Computed values

When scission of surface-bound CH2CC into surface-bound CH2C and a carbon adatom on the Al termination of Al3Ti(110) is calculated with harmonic transition-state theory on r2SCAN+rVV10//rev-vdW-DF2 (remark: the same calculation in rev-vdW-DF2 missed its lab check on barriers; the saddle has no imaginary mode on a rigid slab), the log10 of the forward rate constant in s⁻¹ (200 °C) is 1.0, the log10 of the forward rate constant in s⁻¹ (300 °C) is 3.1, the log10 of the forward rate constant in s⁻¹ (400 °C) is 4.5 and the log10 of the backward rate constant in s⁻¹ (300 °C, per site at unit coverages) is 7.7.